r2SCAN gives TiP-type zirconium monoarsenide an energy of formation of -1.33 eV per atom.
HSE06 gives Be3WN4 in Pmn2_1 an energy of formation of -0.85 eV per atom.
r²SCAN+rVV10 predicts that RbIn9As8Te2 in P-4m2 has an energy of formation of -0.46 eV per atom.
PBEsol predicts that ZnReSiO2N2 in Cm has an energy of formation of -1.20 eV per atom.
r²SCANh predicts that MoTeO6 in P2_1/c has an energy of formation of -1.46 eV per atom.
HSE06 gives MgBeAlSi2P5 in P1 an energy of formation of -0.49 eV per atom.
r2SCAN predicts that ScZr2TaSnC3 in P6_3mc has an energy of formation of -0.89 eV per atom.
r2SCAN predicts that BaPbSe2 in C2/c has an energy of formation of -1.52 eV per atom.
r²SCAN+rVV10 gives Si6Se in I-4m2 an energy of formation of -0.07 eV per atom.
r²SCAN+U gives Ba4Cu3O6F2 in I4/mmm an energy of formation of -2.29 eV per atom.
r2SCAN gives Ni3Cu2Be4Bi in P4/nmm an energy of formation of -0.25 eV per atom.
r²SCAN+rVV10 predicts that Cu2ReCl6 in R-3 has an energy of formation of -0.80 eV per atom.
r2SCAN gives LiPaO3 in R-3c an energy of formation of -3.37 eV per atom.
r2SCAN predicts that CaZr4O4 in P2/m has an energy of formation of -2.50 eV per atom.
r2SCAN predicts that Ce3Pd2O8 in I4/mmm has an energy of formation of -2.68 eV per atom.
r²SCAN+rVV10 gives CsC7Te in R-3 an energy of formation of -0.20 eV per atom.